Q: What does r2SCAN+rVV10 with PBEsol's Born charges and ε∞ give for oxygen-deficient Al-doped rutile TiO2 (2 Ti-site Al and 1 O vacancy in 8 f.u.) (film orientation: (100), biaxial strain: +2%, configuration: lowest-energy found, space group: P1, axes: ideal rutile, single domain, T: 0 K, strain fixed) (remark: this method missed its lab check; undoped rutile TiO2 comes out much too soft)?
A: The relative permittivity normal to the film between −1 and +1 MV/cm is 28.1, the change in out-of-plane polarization from 0 to 1 MV/cm, for the stiffer sign of the field is 2.37 μC/cm² and the electrostatic energy density stored at 1 MV/cm in the dielectrically stiffer direction along the film normal is 1.18 J/cm³.

Task: estimate the LDA result for TiO2:Mg,Ta (rutile, 1 Mg_Ti + 2 Ta_Ti in 16 f.u.) (single-domain Cm phase, lowest-energy configuration sampled, clamped at its stress-free lattice, 0 K, parent rutile axes ordered a ≤ b) (remark: the same calculation in r2SCAN+rVV10 missed its lab check; the rutile cell can't hold a distortion that may lower it; functionals disagree on how polar it is; the cell is polar, so this may be a frozen ferroelectric's response; undoped rutile TiO2 comes out much too soft).
Answer: dielectric constant along c between fields of ±1 MV/cm 225, P(1 MV/cm) − P(0) along c in the stiffer sense 17.70 μC/cm², capacitive energy density on charging to 1 MV/cm along +c or −c, whichever is dielectrically stiffer 7.24 J/cm³, induced polarization at 1 MV/cm in the softer direction along the c axis 22.02 μC/cm² and energy storage density at 1 MV/cm in the softer direction along the c axis 9.03 J/cm³

Q: What does GGA-PBEsol give for Ruddlesden-Popper Ba3Ti2O7 ((001) film at +2% biaxial strain, space group Fmm2, the ideal Ruddlesden-Popper cell's axes a ≤ b, single domain at 0 K and fixed strain) (remark: the same calculation in r2SCAN+rVV10 missed its lab check; the cell is polar, so this may be a frozen ferroelectric's response)?
A: The relative permittivity normal to the film between −1 and +1 MV/cm is 24.3, the induced out-of-plane polarisation at a field of 1 MV/cm is 2.06 μC/cm² and the out-of-plane Wst at 1 MV/cm is 1.03 J/cm³.

Q: What does GGA-PBEsol give for a superlattice of alternating rutile TiO2 and SnO2 layers in the (101) orientation (1 and 1 cation planes in turn, stress-free, space group Pc, the ideal rutile cell's axes, single domain at 0 K and fixed strain) (remark: the same calculation in r2SCAN+rVV10 missed its lab check; the cell is polar, so this may be a frozen ferroelectric's response; undoped rutile TiO2 comes out much too soft)?
A: The relative permittivity perpendicular to the layers, evaluated between ±1 MV/cm is 24.2, the induced dipole moment per unit volume perpendicular to the layers at 1 MV/cm is 2.06 μC/cm² and the energy storage density (ESD) for a cross-plane field of 1 MV/cm is 1.03 J/cm³.

Task: estimate the LDA result for perovskite-structured CaZrO3 (single-domain (110) film, +2% biaxial epitaxial strain, Pnma, apc ≤ bpc, at 0 K and constant strain) (remark: not checked against measurements).
Answer: relative permittivity normal to the film between −1 and +1 MV/cm 30.0, induced out-of-plane polarisation at a field of 1 MV/cm 2.57 μC/cm² and out-of-plane Wst at 1 MV/cm 1.30 J/cm³

Q: What does r2SCAN+rVV10 with PBEsol's Born charges and ε∞ give for SrTiO3 (perovskite, 4 f.u. cell, 1 Hf in place of Ti) (monodomain P4 phase in a (001) film, misfit strain um = -1%, pseudocubic axes a ≤ b, constant-strain conditions, T = 0 K) (remark: this method missed its lab check; functionals give different space groups; for one orientation of the dopants; the cell is polar, so this may be a frozen ferroelectric's response; omits the quantum motion that keeps real SrTiO3 non-polar)?
A: The relative permittivity normal to the film between −1 and +1 MV/cm is 43.6, the change in out-of-plane polarization from 0 to 1 MV/cm, for the stiffer sign of the field is 3.48 μC/cm² and the electrostatic energy density stored at 1 MV/cm in the dielectrically stiffer direction along the film normal is 1.67 J/cm³.

Task: estimate the LDA result for a superlattice of alternating rutile TiO2 and HfO2 layers in the (110) orientation (1 and 3 cation planes in turn, stress-free, space group Pm, the ideal rutile cell's axes a ≤ b, single domain at 0 K and fixed strain) (remark: the same calculation in r2SCAN+rVV10 missed its lab check; the cell is polar, so this may be a frozen ferroelectric's response; undoped rutile TiO2 comes out much too soft).
Answer: relative permittivity perpendicular to the layers, evaluated between ±1 MV/cm 31.3, induced dipole moment per unit volume perpendicular to the layers at 1 MV/cm 2.69 μC/cm² and energy storage density (ESD) for a cross-plane field of 1 MV/cm 1.34 J/cm³

Task: estimate the LDA result for the Ruddlesden-Popper phase Sr3Hf2O7 (film orientation: (001), biaxial strain: -2%, SG: C2/c, axes: ideal RP cell, a ≤ b, T: 0 K, single domain, constant strain) (remark: not checked against measurements).
Answer: relative permittivity normal to the film between −1 and +1 MV/cm 16.7, induced out-of-plane polarisation at a field of 1 MV/cm 1.39 μC/cm² and out-of-plane Wst at 1 MV/cm 0.69 J/cm³

Task: estimate the r2SCAN+rVV10 with PBEsol's Born charges and ε∞ result for perovskite-structured SrTiO3 ((001) film clamped to the lattice of SrMoO3, space group Ima2, pseudocubic axes a ≤ b, single domain at 0 K and fixed strain) (remark: this method missed its lab check; the cell is polar, so this may be a frozen ferroelectric's response; omits the quantum motion that keeps real SrTiO3 non-polar).
Answer: relative permittivity normal to the film between −1 and +1 MV/cm 108, induced out-of-plane polarisation at a field of 1 MV/cm 9.49 μC/cm² and out-of-plane Wst at 1 MV/cm 4.54 J/cm³

Q: What does LDA give for perovskite SrTiO3 with 1 Zr for Ti in 4 formula units ((001) film clamped to the lattice of SrVO3, space group P4, pseudocubic axes a ≤ b, single domain at 0 K and fixed strain) (remark: the same calculation in r2SCAN+rVV10 missed its lab check; for one orientation of the dopants; the cell is polar, so this may be a frozen ferroelectric's response; omits the quantum motion that keeps real SrTiO3 non-polar)?
A: The relative permittivity normal to the film between −1 and +1 MV/cm is 39.9, the change in out-of-plane polarization from 0 to 1 MV/cm, for the stiffer sign of the field is 3.28 μC/cm² and the electrostatic energy density stored at 1 MV/cm in the dielectrically stiffer direction along the film normal is 1.61 J/cm³.

Task: estimate the LDA result for rutile TiO2 with 2 Ti replaced by Sc and 2 interstitial lithium in a supercell of 8 formula units (lowest-energy arrangement identified, unstressed, C2, a ≤ b in the ideal rutile setting, single-domain constant-strain response at 0 K) (remark: the same calculation in r2SCAN+rVV10 missed its lab check; the cell is polar, so this may be a frozen ferroelectric's response; undoped rutile TiO2 comes out much too soft).
Answer: dielectric constant along c between fields of ±1 MV/cm 81.5, P(1 MV/cm) − P(0) along c in the stiffer sense 6.44 μC/cm², capacitive energy density on charging to 1 MV/cm along +c or −c, whichever is dielectrically stiffer 3.11 J/cm³, induced polarization at 1 MV/cm in the softer direction along the c axis 7.82 μC/cm² and energy storage density at 1 MV/cm in the softer direction along the c axis 4.04 J/cm³

Q: What does LDA give for anatase TiO2 ((001) film strained 50% of the way to the lattice of SrVO3, space group I41/amd, the ideal anatase cell's axes a ≤ b, single domain at 0 K and fixed strain) (remark: the same calculation in r2SCAN+rVV10 missed its lab check)?
A: The relative permittivity normal to the film between −1 and +1 MV/cm is 27.3, the induced out-of-plane polarisation at a field of 1 MV/cm is 2.33 μC/cm² and the out-of-plane Wst at 1 MV/cm is 1.16 J/cm³.

Task: estimate the LDA result for Ga/Cl co-substituted rutile TiO2 (1 Ti-site Ga and 1 O-site Cl per 8 f.u.) (single-domain Cm phase, lowest-energy configuration sampled, clamped at its stress-free lattice, 0 K, parent rutile axes ordered a ≤ b) (remark: the same calculation in r2SCAN+rVV10 missed its lab check; the cell is polar, so this may be a frozen ferroelectric's response; undoped rutile TiO2 comes out much too soft).
Answer: large-signal permittivity along b over ±1 MV/cm 81.4, induced polarization ΔPb at 1 MV/cm (E ∥ b, polarity with the weaker response) 6.85 μC/cm², energy storage density at 1 MV/cm along b, in the stiffer direction 3.07 J/cm³, induced polarization along b at 1 MV/cm for the field polarity with the larger response 7.39 μC/cm² and stored energy density ∫E dP from 0 to 1 MV/cm along b, on the softer side of the P–E curve 3.30 J/cm³

Task: estimate the r2SCAN+rVV10 with PBEsol's Born charges and ε∞ result for BaTiO3 (perovskite, 8 f.u. cell, 6 Hf in place of Ti) (constant-strain, single-domain values at 0 K for one stress-free quasirandom P4mm structure, pseudocubic axes ordered a ≤ b ≤ c) (remark: not checked against measurements; the cell is polar, so this may be a frozen ferroelectric's response).
Answer: large-signal permittivity along b over ±1 MV/cm 59.1, b-axis polarization induced by an electric field of 1 MV/cm 5.15 μC/cm² and energy storage density at 1 MV/cm along b 2.48 J/cm³

Q: What does GGA-PBEsol give for the anatase polymorph of TiO2 with 4 Mg and 8 Ta incorporated substitutionally at Ti sites for every 12 formula units (lowest-energy configuration found, relaxed to zero stress, space group P-1, parent anatase axes with a ≤ b, single domain at 0 K and constant strain) (remark: the same calculation in r2SCAN+rVV10 missed its lab check)?
A: The large-signal permittivity along b over ±1 MV/cm is 24.5, the b-axis polarization induced by an electric field of 1 MV/cm is 2.08 μC/cm² and the energy storage density at 1 MV/cm along b is 1.04 J/cm³.

Q: What does r2SCAN+rVV10 with PBEsol's Born charges and ε∞ give for perovskite CaTiO3 with 4 Zr for Ti in 8 formula units (one quasi-random cell, stress-free, space group P1, pseudocubic axes a ≤ b ≤ c, single domain at 0 K and fixed strain) (remark: this method missed its lab check; the cell is polar, so this may be a frozen ferroelectric's response; r2SCAN+rVV10 overestimates undoped CaTiO3's permittivity)?
A: The εr along a between E = −1 and +1 MV/cm is 63.9, the field-induced polarization along a at 1 MV/cm (stiffer sense) is 5.42 μC/cm², the energy storage density at 1 MV/cm along the a axis, in the stiffer sense is 2.63 J/cm³, the P_ind at 1 MV/cm along the more polarizable of +a and −a is 5.73 μC/cm² and the energy storage density at 1 MV/cm along the a axis, in the softer sense is 2.83 J/cm³.

Task: estimate the GGA-PBEsol result for TiO2 (anatase, 8 f.u.) with Nd on 1 of the Ti sites and 1 H in interstitial positions (lowest-energy arrangement identified, zero stress, space group P1, ideal anatase setting with a ≤ b, monodomain, clamped (constant-strain) response at 0 K) (remark: the same calculation in r2SCAN+rVV10 missed its lab check; the cell is polar, so this may be a frozen ferroelectric's response).
Answer: large-signal permittivity along b over ±1 MV/cm 56.9, induced polarization ΔPb at 1 MV/cm (E ∥ b, polarity with the weaker response) 4.86 μC/cm², energy storage density at 1 MV/cm along b, in the stiffer direction 2.28 J/cm³, induced polarization along b at 1 MV/cm for the field polarity with the larger response 5.03 μC/cm² and stored energy density ∫E dP from 0 to 1 MV/cm along b, on the softer side of the P–E curve 2.38 J/cm³

Task: estimate the r2SCAN+rVV10 with PBEsol's Born charges and ε∞ result for oxygen-deficient Al-doped rutile TiO2 (2 Ti-site Al and 1 O vacancy in 8 f.u.) (lowest arrangement found, (101) film strained 50% of the way to the lattice of RuO2, space group P1, the ideal rutile cell's axes, single domain at 0 K and fixed strain) (remark: this method missed its lab check; undoped rutile TiO2 comes out much too soft).
Answer: relative permittivity normal to the film between −1 and +1 MV/cm 58.4, change in out-of-plane polarization from 0 to 1 MV/cm, for the stiffer sign of the field 4.98 μC/cm² and electrostatic energy density stored at 1 MV/cm in the dielectrically stiffer direction along the film normal 2.44 J/cm³

Task: estimate the LDA result for a superlattice of alternating rutile TiO2 and SiO2 layers in the (100) orientation (single-domain P2/m phase at 0 K, repeating sequence of 7 and 1 cation layers, strain clamped at the stress-free state, undistorted rutile axes) (remark: the same calculation in r2SCAN+rVV10 missed its lab check; undoped rutile TiO2 comes out much too soft).
Answer: relative permittivity perpendicular to the layers, evaluated between ±1 MV/cm 68.1, induced dipole moment per unit volume perpendicular to the layers at 1 MV/cm 5.94 μC/cm² and energy storage density (ESD) for a cross-plane field of 1 MV/cm 2.95 J/cm³

Task: estimate the LDA result for oxygen-deficient Ga-doped rutile TiO2 (2 Ti-site Ga and 1 O vacancy in 8 f.u.) (single-domain Cm phase, lowest-energy configuration sampled, clamped at its stress-free lattice, 0 K, parent rutile axes ordered a ≤ b) (remark: the same calculation in r2SCAN+rVV10 missed its lab check; functionals disagree on whether it's polar; the cell is polar, so this may be a frozen ferroelectric's response; undoped rutile TiO2 comes out much too soft).
Answer: large-signal permittivity along b over ±1 MV/cm 98.9, induced polarization ΔPb at 1 MV/cm (E ∥ b, polarity with the weaker response) 7.80 μC/cm², energy storage density at 1 MV/cm along b, in the stiffer direction 3.44 J/cm³, induced polarization along b at 1 MV/cm for the field polarity with the larger response 9.54 μC/cm² and stored energy density ∫E dP from 0 to 1 MV/cm along b, on the softer side of the P–E curve 4.46 J/cm³

Task: estimate the LDA result for a (100) superlattice of rutile TiO2 and GeO2 (2 and 1 cation planes in turn, stress-free, space group Pnnm, the ideal rutile cell's axes, single domain at 0 K and fixed strain) (remark: the same calculation in r2SCAN+rVV10 missed its lab check; undoped rutile TiO2 comes out much too soft).
Answer: relative permittivity perpendicular to the layers, evaluated between ±1 MV/cm 34.9, induced dipole moment per unit volume perpendicular to the layers at 1 MV/cm 3.00 μC/cm² and energy storage density (ESD) for a cross-plane field of 1 MV/cm 1.49 J/cm³

Q: What does LDA give for Ga-doped, O-deficient anatase TiO2 (2 Ga_Ti + 1 V_O in 12 f.u.) (lowest-energy configuration found, relaxed to zero stress, space group C2/m, parent anatase axes with a ≤ b, single domain at 0 K and constant strain) (remark: the same calculation in r2SCAN+rVV10 missed its lab check)?
A: The large-signal permittivity along b over ±1 MV/cm is 35.5, the b-axis polarization induced by an electric field of 1 MV/cm is 3.05 μC/cm² and the energy storage density at 1 MV/cm along b is 1.52 J/cm³.

Task: estimate the r2SCAN+rVV10 with PBEsol's Born charges and ε∞ result for perovskite-structured BaTiO3 (fully relaxed, space group R3m, pseudocubic a ≤ b ≤ c, single-domain response at constant strain, 0 K) (remark: this method missed its lab check; the cell is polar, so this may be a frozen ferroelectric's response).
Answer: large-signal permittivity along b over ±1 MV/cm 53.4, induced polarization ΔPb at 1 MV/cm (E ∥ b, polarity with the weaker response) 3.73 μC/cm², energy storage density at 1 MV/cm along b, in the stiffer direction 1.78 J/cm³, induced polarization along b at 1 MV/cm for the field polarity with the larger response 5.56 μC/cm² and stored energy density ∫E dP from 0 to 1 MV/cm along b, on the softer side of the P–E curve 3.06 J/cm³

Q: What does LDA give for anatase-type GeO2 (stress-free, space group I41/amd, the ideal anatase cell's axes a ≤ b, single domain at 0 K and fixed strain) (remark: the same calculation in r2SCAN+rVV10 missed its lab check)?
A: The large-signal permittivity along b over ±1 MV/cm is 12.3, the b-axis polarization induced by an electric field of 1 MV/cm is 1.00 μC/cm² and the energy storage density at 1 MV/cm along b is 0.50 J/cm³.

Task: estimate the GGA-PBEsol result for SrTiO3 (perovskite, 8 f.u. cell, 4 Hf in place of Ti) (one quasi-random cell, stress-free, space group Cc, pseudocubic axes a ≤ b ≤ c, single domain at 0 K and fixed strain) (remark: the same calculation in r2SCAN+rVV10 missed its lab check; seems to include a switch that may be irreversible; the cell is polar, so this may be a frozen ferroelectric's response; omits the quantum motion that keeps real SrTiO3 non-polar).
Answer: εr along a between E = −1 and +1 MV/cm 138, field-induced polarization along a at 1 MV/cm (stiffer sense) 5.03 μC/cm², energy storage density at 1 MV/cm along the a axis, in the stiffer sense 2.39 J/cm³, P_ind at 1 MV/cm along the more polarizable of +a and −a 19.31 μC/cm² and energy storage density at 1 MV/cm along the a axis, in the softer sense 5.70 J/cm³

Task: estimate the LDA result for La-doped, O-deficient anatase TiO2 (2 La_Ti + 1 V_O in 8 f.u.) (lowest-energy arrangement identified, zero stress, space group P1, ideal anatase setting with a ≤ b, monodomain, clamped (constant-strain) response at 0 K) (remark: the same calculation in r2SCAN+rVV10 missed its lab check; the anatase cell is probably only metastable; the anatase cell is partly reconstructed).
Answer: εr along a between E = −1 and +1 MV/cm 23.0, field-induced polarization along a at 1 MV/cm (stiffer sense) 1.94 μC/cm², energy storage density at 1 MV/cm along the a axis, in the stiffer sense 0.97 J/cm³, P_ind at 1 MV/cm along the more polarizable of +a and −a 1.96 μC/cm² and energy storage density at 1 MV/cm along the a axis, in the softer sense 0.98 J/cm³

Task: estimate the r2SCAN+rVV10 with PBEsol's Born charges and ε∞ result for perovskite-structured SrSnO3 (single-domain (001) film, +3% biaxial epitaxial strain, Pnma, apc ≤ bpc, at 0 K and constant strain) (remark: not checked against measurements).
Answer: relative permittivity normal to the film between −1 and +1 MV/cm 15.6, induced out-of-plane polarisation at a field of 1 MV/cm 1.29 μC/cm² and out-of-plane Wst at 1 MV/cm 0.65 J/cm³

Q: What does LDA give for an anatase-based superlattice with TiO2 and HfO2 layers parallel to the (001) plane (3 and 1 cation planes in turn, stress-free, space group P-421m, the ideal anatase cell's axes a ≤ b, single domain at 0 K and fixed strain) (remark: the same calculation in r2SCAN+rVV10 missed its lab check; functionals disagree on whether it's polar)?
A: The relative permittivity perpendicular to the layers, evaluated between ±1 MV/cm is 19.6, the induced dipole moment per unit volume perpendicular to the layers at 1 MV/cm is 1.65 μC/cm² and the energy storage density (ESD) for a cross-plane field of 1 MV/cm is 0.82 J/cm³.

Task: estimate the r2SCAN+rVV10 with PBEsol's Born charges and ε∞ result for rutile TiO2 with 1 Ti replaced by Zn and 2 interstitial hydrogen in a supercell of 8 formula units (single-domain Cm phase, lowest-energy configuration sampled, clamped at its stress-free lattice, 0 K, parent rutile axes ordered a ≤ b) (remark: this method missed its lab check; undoped rutile TiO2 comes out much too soft).
Answer: dielectric constant along c between fields of ±1 MV/cm 87.6, induced polarization along c at 1 MV/cm 7.66 μC/cm² and stored energy density at 1 MV/cm along the c axis 3.80 J/cm³

Task: estimate the r2SCAN+rVV10 with PBEsol's Born charges and ε∞ result for perovskite CaTiO3 with 2 Sc for Ti and 1 O vacancy in 8 formula units (lowest arrangement found, stress-free, space group P1, pseudocubic axes a ≤ b ≤ c, single domain at 0 K and fixed strain) (remark: this method missed its lab check; the cell is polar, so this may be a frozen ferroelectric's response; r2SCAN+rVV10 overestimates undoped CaTiO3's permittivity).
Answer: large-signal permittivity along b over ±1 MV/cm 62.4, induced polarization ΔPb at 1 MV/cm (E ∥ b, polarity with the weaker response) 5.43 μC/cm², energy storage density at 1 MV/cm along b, in the stiffer direction 2.70 J/cm³, induced polarization along b at 1 MV/cm for the field polarity with the larger response 5.44 μC/cm² and stored energy density ∫E dP from 0 to 1 MV/cm along b, on the softer side of the P–E curve 2.73 J/cm³

Q: What does r2SCAN+rVV10 with PBEsol's Born charges and ε∞ give for Si-substituted rutile TiO2 (1 Si_Ti per 8-f.u. cell) (film orientation: (001), biaxial strain: 0%, SG: C2/m, axes: ideal rutile cell, a ≤ b, T: 0 K, single domain, constant strain) (remark: this method missed its lab check; undoped rutile TiO2 comes out much too soft)?
A: The relative permittivity normal to the film between −1 and +1 MV/cm is 115, the induced out-of-plane polarisation at a field of 1 MV/cm is 10.08 μC/cm² and the out-of-plane Wst at 1 MV/cm is 4.95 J/cm³.

Task: estimate the r2SCAN+rVV10 with PBEsol's Born charges and ε∞ result for TiO2 with a rutile-type crystal structure ((001) film clamped to the lattice of RhO2, space group P42/mnm, the ideal rutile cell's axes a ≤ b, single domain at 0 K and fixed strain) (remark: this method missed its lab check; undoped rutile TiO2 comes out much too soft).
Answer: relative permittivity normal to the film between −1 and +1 MV/cm 224, induced out-of-plane polarisation at a field of 1 MV/cm 19.72 μC/cm² and out-of-plane Wst at 1 MV/cm 9.33 J/cm³